Simulation summary

Mo_Ru defect 4.2 Å below the Ru(0001) surface by r2SCAN+rVV10 on rescaled rev-vdW-DF2 geometries (remark: the same calculation in rev-vdW-DF2 missed its lab check on pure metals) → E_sub (Mo replacing Ru, solid Mo and Ru as references) -0.20 eV
(100) face of rhodium with one sulfur atom incorporated substitutionally in its first atomic layer, relaxed S position: off-site by r2SCAN+rVV10 on rescaled rev-vdW-DF2 geometries (remark: the same calculation in rev-vdW-DF2 missed its lab check on pure metals) → E_sub (S from H2S(g) − H2(g), Rh to Rh(s)) -2.06 eV, solute segregation energy (zero at the corresponding site 3.7 Å deep, negative where this site is more stable) -3.32 eV
single Ti-for-Al substitution 4.9 Å under the mixed Al–Sc termination of Al3Sc(111) by RPBE on rescaled rev-vdW-DF2 geometries (remark: the same calculation in rev-vdW-DF2 missed its lab check on pure metals) → E_sub (Ti replacing Al, solid Ti and Al as references) 0.80 eV
Ti-for-Ta substitution in amorphous Ta2N, mean value over the sites sampled by RPBE on r2SCAN geometries (remark: not checked against measurements; a learned potential made the glass) → substitution energy relative to bulk Ti and bulk Ta -0.90 eV